Computed values

formula & symmetry & system & functional & remark & result \\
\hline
ordered In0.5Ga0.375Al0.125N & P-4, tetragonal & - & MACE-MPA-0 (machine-learned potential) & - & elastic constant C44 90.85 GPa \\
RbGe2AsBr2 & P-6m2, hexagonal & - & GGA-PBEsol & - & elastic constant C44 23.88 GPa; Poisson's ratio (Hill average) 0.300; longitudinal speed of sound in a polycrystal 3.506 km/s; transverse speed of sound in a polycrystal 1.873 km/s; elastic Debye temperature 207.1 K \\
ordered CoCuIn0.5Al0.5 & P-6m2, hexagonal & - & PET-OMat-S (machine-learned potential) & - & elastic constant C44 26.01 GPa \\
tungsten tin sulfide (WSnS4) & P-6m2, hexagonal & - & SevenNet-l3i5+D3(BJ) (machine-learned potential) & - & elastic constant C44 12.87 GPa \\
Cd2STe & R3m & - & PET-OMAD-S (machine-learned potential) & - & elastic constant C44 9.89 GPa; Poisson's ratio (Hill average) 0.369; longitudinal speed of sound in a polycrystal 3.458 km/s; transverse speed of sound in a polycrystal 1.577 km/s; elastic Debye temperature 171.8 K \\
ordered Sn0.75Si0.25S2 & R-3m, rhombohedral & - & PET-OMAD-S (machine-learned potential) & - & elastic constant C44 30.38 GPa; Poisson's ratio (Hill average) 0.237; longitudinal speed of sound in a polycrystal 4.532 km/s; transverse speed of sound in a polycrystal 2.662 km/s; elastic Debye temperature 315.4 K \\
ordered Sc0.5Ga0.5N & P4/mmm, tetragonal & at 6 gigapascals & SevenNet-0 (machine-learned potential) & - & elastic constant C44 129.4 GPa \\
ordered Zn0.5Hg0.5Se0.5Te0.5 & P3m1, trigonal & in the CdHgSeTe lattice & GGA-PBE & doubtful & elastic constant C44 13.66 GPa; Poisson's ratio (Hill average) 0.293; longitudinal speed of sound in a polycrystal 2.596 km/s; transverse speed of sound in a polycrystal 1.404 km/s; elastic Debye temperature 144.9 K \\
GeSSe & P3m1, trigonal & - & DFT-LDA & - & elastic constant C44 11.80 GPa \\
YMg & Pm-3m & on the lattice of YZn & GGA-PBE & - & elastic constant C44 58.66 GPa; Poisson's ratio (Hill average) 0.303; longitudinal speed of sound in a polycrystal 5.371 km/s; transverse speed of sound in a polycrystal 2.853 km/s; elastic Debye temperature 334.1 K \\
Ba2SbTaO6 & P4/mmm & - & MACE-MPA-0 (machine-learned potential) & - & elastic constant C44 41.71 GPa \\
manganese cobalt oxide (Mn2CoO3) & P-3m1, trigonal & - & rigid-ion Morse (force field) & doubtful: it relaxed to a cell whose proportions differ from the given one's by over 8% & elastic constant C44 80.86 GPa; Poisson's ratio (Hill average) 0.255; longitudinal speed of sound in a polycrystal 6.533 km/s; transverse speed of sound in a polycrystal 3.745 km/s; elastic Debye temperature 566.3 K \\
vanadium ruthenium silicide (VRuSi) & P-62m, hexagonal & - & PET-OMat-S (machine-learned potential) & - & elastic constant C44 89.48 GPa \\
Sn3SSeTe & P3m1, trigonal & - & DFT-LDA & - & elastic constant C44 56.35 GPa; Poisson's ratio (Hill average) 0.263; longitudinal speed of sound in a polycrystal 4.129 km/s; transverse speed of sound in a polycrystal 2.340 km/s; elastic Debye temperature 259.4 K \\
SnSi4C5 & R3m & - & PET-OMAD-S+D3(BJ) (machine-learned potential) & - & elastic constant C44 117.3 GPa; Poisson's ratio (Hill average) 0.207; Vickers hardness (empirical estimate) 21.89 GPa; longitudinal speed of sound in a polycrystal 9.533 km/s; transverse speed of sound in a polycrystal 5.795 km/s; elastic Debye temperature 852.0 K \\
AlBNP & P-6m2, hexagonal & - & PET-MAD-S 1.6+D3(BJ) (machine-learned potential) & - & elastic constant C44 6.60 GPa \\